First-principles data

rev-vdW-DF2 gives (CH3)3CNH2 on Rh(111) with 2.5 Me-amd nm⁻² preadsorbed (1.57 nm² cell, Me-amd: N,N'-dimethylacetamidinate) (remark: this method missed its lab check on clean surfaces; the clean surface's cell may differ in width) a change in adsorption energy from the clean surface (positive if weaker) of 0.37 eV.